Calculated properties

Y₄Sc₃ [No. 139] / r²SCAN / elastic constant (C11) 77.5 GPa / elastic constant (C12) 13.9 GPa / elastic constant (C13) 39.0 GPa / elastic constant (C33) 59.0 GPa / elastic constant (C44) 39.6 GPa / elastic constant (C66) 28.1 GPa
FeVTe₃ [No. 11] / r²SCAN+rVV10 / elastic constant (C11) 35.2 GPa / elastic constant (C12) 13.2 GPa / elastic constant (C13) 16.0 GPa / elastic constant (C22) 68.6 GPa / elastic constant (C23) 16.7 GPa / elastic constant (C33) 68.7 GPa
C₈H₁₄F₂O₅ [No. 2] / r²SCAN+rVV10 / elastic constant (C44) 8.0 GPa / elastic constant (C55) 8.0 GPa / elastic constant (C66) 6.9 GPa / elastic constant (C14) 2.2 GPa / elastic constant (C15) 0.9 GPa / elastic constant (C16) 3.0 GPa
36H-SiC [P3m1] / r²SCAN / elastic constant (C11) 523 GPa / elastic constant (C12) 110 GPa / elastic constant (C13) 51.7 GPa / elastic constant (C33) 575 GPa / elastic constant (C44) 175 GPa / elastic constant (C14) -0.1 GPa
TmCu₄Ag [No. 216] / r²SCAN / elastic constant (C11) 183 GPa / elastic constant (C12) 95.3 GPa / elastic constant (C44) 45.7 GPa
Sr₃Cr(BO₃)₃ [No. 148] / r²SCAN+U / elastic constant (C11) 158 GPa / elastic constant (C12) 57.3 GPa / elastic constant (C13) 67.0 GPa / elastic constant (C33) 232 GPa / elastic constant (C44) 55.5 GPa / elastic constant (C14) 1.2 GPa
La9Sn3N2 [P-3m1] / r²SCAN / elastic constant (C11) 90.9 GPa / elastic constant (C12) 39.1 GPa / elastic constant (C13) 32.5 GPa / elastic constant (C33) 94.7 GPa / elastic constant (C44) 17.1 GPa / elastic constant (C14) -7.8 GPa
YSc₂Cu₄Si₄ [No. 71] / r²SCAN / elastic constant (C44) 83.1 GPa / elastic constant (C55) 81.6 GPa / elastic constant (C66) 108 GPa
ZnV₂O₄ [No. 1] / r²SCAN+U / elastic constant (C45) -1.3 GPa / elastic constant (C46) -2.4 GPa / elastic constant (C56) 13.7 GPa
Sr₁₃Ir₂ [No. 2] / r²SCAN / elastic constant (C24) -0.6 GPa / elastic constant (C25) -1.4 GPa / elastic constant (C26) -2.3 GPa / elastic constant (C34) 0.0 GPa / elastic constant (C35) 2.3 GPa / elastic constant (C36) 0.9 GPa
BaTe2 [C2/c] / r²SCAN+rVV10 / elastic constant (C46) 2.4 GPa
Na₂WO₂F₄ [No. 60] / r²SCAN / elastic constant (C44) 19.4 GPa / elastic constant (C55) 22.1 GPa / elastic constant (C66) 20.8 GPa
Y4BiAs2Se [P2/m] / r²SCAN+rVV10 / elastic constant (C46) 20.5 GPa
Zr₂NiIr [No. 31] / r²SCAN / elastic constant (C11) 231 GPa / elastic constant (C12) 132 GPa / elastic constant (C13) 155 GPa / elastic constant (C22) 167 GPa / elastic constant (C23) 160 GPa / elastic constant (C33) 231 GPa
SrCaPt2Sn4 [Amm2] / r²SCAN / elastic constant (C11) 100 GPa / elastic constant (C12) 77.7 GPa / elastic constant (C13) 36.0 GPa / elastic constant (C22) 136 GPa / elastic constant (C23) 42.9 GPa / elastic constant (C33) 78.9 GPa
RbHTeOF4 [C2/c] / r²SCAN / elastic constant (C44) 8.6 GPa / elastic constant (C55) 4.0 GPa / elastic constant (C66) 8.0 GPa / elastic constant (C15) 1.4 GPa / elastic constant (C25) -0.2 GPa / elastic constant (C35) -0.7 GPa